Calculated properties

- amorphous InGaZnO4 with 6.9 OH per nm², Si atom (in Cl5Si2; bonded to 2 Cl and Si, and to O of the surface) of the adsorbed product of the step O-H* + Si2Cl6 → O-Si(SiCl3)Cl2* + HCl (SiCl3 = trichlorosilyl), coverage 0.86 per nm²: r2SCAN+rVV10 (remark: one small patch, and a learned potential made the glass; the surface is metastable, as it has a lower form; the product may have lower forms) r(Si-Cl) 2.07 Å, Si–Si bond length 2.35 Å, length of the Si-O bond to the substrate 1.59 Å, height along the surface normal, measured from the adsorbate-free slab's topmost heavy atom 0.7 Å
- (2×1) reconstruction of clean Si(001), band of the scissor of NH2 bonded to Si (one mode per cell) at the reacting site after the step NH3(g) → NH2* + H* (at the two atoms of one dimer (bare Si and bare Si)), 2.4 nm² cell: rev-vdW-DF2 (remark: not checked against measurements; the product may have lower forms) IR intensity per cell with the field normal to the surface 38 km/mol